With PBEsol, we obtain for BeNi in Pm-3m a bulk modulus of 197 GPa.

With PET-MAD-S 1.6 (machine-learned potential), we obtain for ordered Ta0.5Nb0.5C in P-6m2 a bulk modulus of 245 GPa.

Calculations on zincblende ZnS (external pressure of 5 GPa) with PBEsol yield a bulk modulus of 102 GPa. Experimentally, ZnS (sphalerite, F-43m) at ambient pressure has a bulk modulus of 77.1 GPa (298 K, adiabatic, from single-crystal constants).

With Stillinger-Weber (force field), we obtain for wurtzite ZnSe in P63mc a bulk modulus of 63 GPa. As measured, ZnSe (F-43m) has a bulk modulus of 64.57 GPa.